Computed values

crystal, case, theory, remark, resistance–area product (RA) [fΩ m²], mean electron reflectivity [%], area-normalized Landauer conductance [×10¹⁵ S/m²]
the (30-32)[1-210] symmetric tilt grain boundary in hcp Os, -, r2SCAN + Landauer transport, this method missed its lab check; may not be converged, 1.01, 55.9, 0.5557
(41-52) twin boundary in WC-type WC, -, LAK + Landauer transport, the same calculation in r2SCAN missed its lab check on pure metals' clean boundaries, 8.34, 63.2, 0.07587
CsCl-type RuAl(110)/3.2 C atoms per nm²/CsCl-type RuAl(110) junction, "listed from the bottom up, close-packed rows parallel", r2SCAN + Landauer transport, this method missed its lab check on sharp joins of pure metals; an idealized interface; it has moments that may be an artifact; a lower structure may exist, 0.478, 39.4, 0.8233
CsCl-type NiAl(110)/3.4 Cl atoms per nm²/CsCl-type NiAl(110) junction, "listed from the bottom up, close-packed rows parallel", PBEsol + Landauer transport, the same calculation in r2SCAN missed its lab check on sharp joins of pure metals; an idealized interface; a lower structure may exist, 0.925, 48.8, 0.5279